Simulation summary

Within constrained RPA (on r2SCAN's bands without spin), cubic perovskite BaMoO3 [Pm-3m, cubic] is found to have a Hund's coupling J in the frontier d bands by constrained RPA of 0.31 eV, a ratio of the cost of moving an electron between two ions to its orbitals' spread by hopping of 0.68, a ratio U/W of the frontier d bands by constrained RPA of 0.88 and a repulsion U in the frontier d bands by constrained RPA of 3.1 eV.

Na2NbSe3 (sodium niobium selenide) [P-31m, trigonal] was studied in constrained RPA (on r2SCAN's bands without spin), where its Hund's coupling J in the frontier d bands by constrained RPA equals 0.24 eV, its ratio of the cost of moving an electron between two ions to its orbitals' spread by hopping equals 0.79, its ratio U/W of the frontier d bands by constrained RPA equals 1.35 and its repulsion U in the frontier d bands by constrained RPA equals 1.8 eV.

Ruddlesden-Popper Sr3Mo2O7 [I4/mmm] was studied in constrained RPA (on r2SCAN's bands without spin), where its Hund's coupling J in the frontier d bands by constrained RPA equals 0.30 eV, its ratio of the cost of moving an electron between two ions to its orbitals' spread by hopping equals 0.77, its ratio U/W of the frontier d bands by constrained RPA equals 0.86 and its repulsion U in the frontier d bands by constrained RPA equals 3.2 eV.

MoOBr2 [Immm] was studied in constrained RPA (on r2SCAN's bands without spin), where its Hund's coupling J in the frontier d bands by constrained RPA equals 0.25 eV, its ratio of the cost of moving an electron between two ions to its orbitals' spread by hopping equals 0.96, its ratio U/W of the frontier d bands by constrained RPA equals 0.44 and its repulsion U in the frontier d bands by constrained RPA equals 2.8 eV.